W (space group Im-3m), step along [01-1] (that of faces tilted towards (111)) on the (211) surface, unreconstructed, one layer high, from the vicinal (322) surface with terraces 9.1 Å wide by RPBE on rescaled PBEsol geometries (remark: the same calculation in r2SCAN+rVV10 missed its lab check; not converged with the slab's thickness or the k-mesh; depends on the convention for the terraces' area, here their perpendicular projection) -> step formation energy per period 392 meV, step formation energy per length 86.7 meV/Å
rhodium (space group Fm-3m), [1-12]-oriented step edge on the (110) face, obtained from the unreconstructed stepped (7 5 -1) surface with single-layer steps and 6.5 Å terraces by RPBE on rescaled PBEsol geometries (remark: the same calculation in r2SCAN+rVV10 missed its lab check) -> step formation energy per period 235 meV, step formation energy per length 49.8 meV/Å
iridium (space group Fm-3m), [1-10]-oriented step edge on the (110) face, obtained from the unreconstructed stepped (3 3 -1) surface with single-layer steps and 5.8 Å terraces by RPBE on rescaled PBEsol geometries (remark: the same calculation in r2SCAN+rVV10 missed its lab check; not converged with the slab's thickness or the k-mesh; the unreconstructed terrace may be unstable against steps) -> step formation energy per period -103 meV, step formation energy per length -37.4 meV/Å
molybdenum disilicide, [1-10]-oriented step edge on the (110) face, C11b phase, 11.7 Å terraces on the (3 3 -2) vicinal, unreconstructed step one layer high, edge termination lowest in energy in PBEsol at mid μ, least-coordinated Si is 5-fold coordinated, step carries 1 more Si per period than the crystal and terraces would by PBEsol (remark: the same calculation in r2SCAN+rVV10 missed its lab check) -> step formation energy per period (chemical potentials midway between the pure elements' limits) 160 meV, step formation energy per length (chemical potentials midway between the pure elements' limits) 35.4 meV/Å, step formation energy per period (Mo-rich, at pure Mo's chemical potential) 612 meV, step formation energy per period (Si-rich, at pure Si's chemical potential) -293 meV
Co (space group P63/mmc), step along [-12-10] (that of faces tilted towards (0001)) on the (10-11) surface, unreconstructed, terrace ending in a close pair of planes, one layer high, from the vicinal (20-23) surface with terraces 10.0 Å wide, second lowest-energy edge termination in PBEsol, whose least coordinated atom is Co with 7 neighbours by PBEsol (remark: the same calculation in r2SCAN+rVV10 missed its lab check; depends on the convention for the terraces' area, here their perpendicular projection) -> step formation energy per period 287 meV, step formation energy per length 117.0 meV/Å
cobalt disilicide, open ledge with line direction [11-2] on the (111)-oriented surface, cubic fluorite, unreconstructed, terrace termination: full Si-Co-Si layer, step height: one layer, vicinal plane: (597), terrace width: 13.2 Å, edge: second lowest in PBEsol energy at midpoint μ, least coordinated edge atom: Si (CN 5), edge composition: stoichiometric by RPBE on rescaled PBEsol geometries (remark: the same calculation in r2SCAN+rVV10 missed its lab check) -> step formation energy per period 1480 meV, step formation energy per length 224.4 meV/Å
TiN (space group Fm-3m), B step (close-packed, with a triangular microfacet) on the Ti-ended (111) surface, unreconstructed, one layer high, from the vicinal (553) surface with terraces 11.2 Å wide, second lowest-energy edge termination in PBEsol at midway chemical potentials, whose least coordinated atom is Ti with 2 neighbours, with 0.33 fewer N atoms per period than the crystal and its terraces would have by r2SCAN+rVV10 on rescaled PBEsol geometries (remark: this method missed its lab check; run without spin, though a magnetic state lies lower; the unreconstructed terrace may be unstable against steps) -> step formation energy per period (chemical potentials midway between the pure elements' limits) 873 meV, step formation energy per length (chemical potentials midway between the pure elements' limits) 291.6 meV/Å, step formation energy per period (Ti-rich, at pure Ti's chemical potential) 191 meV, step formation energy per period (N-rich, at pure N's chemical potential) 1555 meV